Simulation summary

With r2SCAN meta-GGA, we obtain for an O atom (bonded to 1 In and 2 Ga; 3.28 Å from the defect) at an O vacancy holding one H (charge +1; as H on metal; the missing O was bonded to 3 Ga; nearest metals Ga at 1.9 Å, Ga at 2.3 Å, Ga at 2.7 Å, Ga at 2.9 Å and Ga at 2.9 Å) in amorphous indium-gallium oxide (1:2 In:Ga) (remark: such values missed their lab check; a learned potential made the glass) a quadrupole coupling C_Q of ¹⁷O of -5.14 MHz and a field-gradient asymmetry η of 0.65. Calculations on Sc substituting for La in A-lanthanum oxide (charge +1, spin 1/2, about Cs symmetry, nucleus: O with 5 La at 2.74 to 2.80 Å and 6 O at 3.00 to 3.13 Å, with the most spin) with DD-PBE0 on HSE06 geometries yield an isotropic ¹⁷O hyperfine coupling a of -37.3 MHz, an axial ¹⁷O hyperfine coupling b (A∥ = a + 2b) of -122 MHz, a quadrupole coupling eQVzz/h of ¹⁷O of -15.6 MHz and a net spin on the atom (in its Voronoi cell) of 0.854 electrons. Calculations on one adsorbed Ni atom on an Re(0001) substrate with RPBE (remark: the same calculation in r2SCAN+rVV10 missed its lab check on metal adatoms) yield an adsorption energy from the free atom (negative if bound) of -3.841 eV. With TASK, we obtain for C_O defect near the interface between amorphous SiO2 and the amorphous InGaZnO4 beneath it (1.7 Å into the a-InGaZnO4 from interface 1) (remark: one site in one model; a metastable level in HSE06; the glass itself may hold the carrier; includes a wider rearrangement of the stack; the same calculation in HSE06 missed its lab check) a transition level above valence band of amorphous InGaZnO4 (+3/+2) of 1.50 eV and a transition level above valence band of amorphous InGaZnO4 (+2/+1) of 1.97 eV.